* tetragonal NbMo2 [I4/mmm], (0 0 1)-oriented surface, thickness t = 4.8 Å: HSE06 electron work function 3.46 eV
* SrZn2Al2, (100)-oriented film, slab thickness of about 8 Å, surface indexed in the ordered cell: r2SCAN electron work function 3.71 eV
* Zr3Sn, (001) film, about 10 Å thick, with Al for the outermost Sn: HSE06 electron work function 4.06 eV
* LaY3In2, (110)-oriented film, t_film ≈ 9 Å, surface ∥ parent {10-10}_hex: r2SCAN electron work function 3.44 eV
* hexagonal Nb4NiInC2 [P-6m2], (11-20)-oriented surface, thickness t = 6.2 Å: r2SCAN+rVV10 electron work function 3.62 eV
* orthorhombic Ta3WMo2 [Cmmm], (1 0 0)-oriented surface, thickness t = 11.5 Å: PBEsol electron work function 4.78 eV
* half-Heusler ZrPdGe, (1 1 0)-oriented surface, thickness t = 6.5 Å: HSE06 (remark: doubtful) electron work function 4.01 eV
* tetragonal Zr4AgZn [P4/mmm], (1 0 1)-oriented surface, thickness t = 9.4 Å: PBEsol electron work function 3.39 eV
* trigonal CrTi2MoN4 [P3m1], (11-20)-oriented surface, thickness t = 4.2 Å: r2SCAN electron work function 3.62 eV
* hexagonal SrLa2Cu6 [P6/mmm], (10-10)-oriented surface, thickness t = 6.4 Å: r2SCAN electron work function 3.26 eV
* WP2 [Cmc21], (100) surface, 9.5 Å film: rev-vdW-DF2 electron work function 4.97 eV
* tetragonal Rh4PtGa5 [P4/mmm], (1 1 0)-oriented surface, thickness t = 6.2 Å: r2SCAN+SOC electron work function 4.79 eV
* tetragonal Hf2NbGa [P4/mmm], (1 1 0)-oriented surface, thickness t = 9.7 Å: HSE06 electron work function 4.39 eV
* monoclinic Mo2Sb3 [C2/m], (1 0 0)-oriented surface, thickness t = 5.9 Å: LDA electron work function 5.13 eV
* Sn3Te [P4/mmm], (110) surface, 9.2 Å film: PBEsol electron work function 4.03 eV
* MgZrSb [P4/nmm], (001) surface, 14.7 Å film: PBEsol electron work function 3.78 eV
* VW8Mo4 [R-3m], (10-11) surface, 3.8 Å film: PBEsol electron work function 4.29 eV
* tetragonal Mn2Co4Ga2C [I4/mmm], (1 0 1)-oriented surface, thickness t = 8.4 Å: r2SCAN (remark: doubtful) electron work function 4.35 eV
* PtSi (platinum silicide), (100)-oriented film, thickness ~8 Å, Al replacing the outermost Si atoms: rev-vdW-DF2 electron work function 4.50 eV
* ZrCo2Ni4, (101) film, about 11 Å thick (on the ordered crystal's own axes), with Au for the outermost Ni: r2SCAN (remark: doubtful: the cell isn't fully relaxed) electron work function 4.89 eV
* Zr4ZnSb [P4/mcc], (101) surface, 4.3 Å film: SG4 electron work function 3.74 eV
* hexagonal RuRh3 [P6_3/mmc], (10-10)-oriented surface, thickness t = 9.3 Å: HISS electron work function 4.98 eV
* La3Pt3P2, (001)-oriented film, thickness: approx. 8 Å, indexing: ordered cell, substitution: Au for outermost Pt: optB86b-vdW electron work function 4.04 eV
* rhombohedral Sc4Au3In [R-3m], (11-20)-oriented surface, thickness t = 9.6 Å: SOGGA electron work function 3.74 eV
* Ti2RuSi2, (100)-oriented film, thickness: approx. 9 Å, indexing: ordered cell, substitution: Hf for outermost Ti: PBEsol electron work function 4.06 eV
* CaRhNiSi2 [I-4m2], (100) surface, 7.9 Å film: LDA electron work function 4.29 eV
* orthorhombic Ti2TaSi6 [C222], (0 0 1)-oriented surface, thickness t = 19.6 Å: r2SCAN+SOC electron work function 3.83 eV
* tetragonal Zr4Cu3 [I4/mmm], (1 0 1)-oriented surface, thickness t = 12.7 Å: PBEsol electron work function 3.37 eV
* tetragonal Ni4Si [I4/m], (1 1 0)-oriented surface, thickness t = 15.3 Å: mBEEF electron work function 4.44 eV
* orthorhombic Y2Ni2Ga [Immm], (1 0 0)-oriented surface, thickness t = 6.2 Å: vdW-DF-cx electron work function 2.95 eV
* SrMg2InSn [I4mm], (100) surface, 9.3 Å film: PBEsol (remark: doubtful: the k-mesh, or the interpolation on it, may be too coarse) electron work function 3.53 eV
* MnFeNi2 [R3m], (11-20) surface, 3.7 Å film: PBEsol electron work function 4.25 eV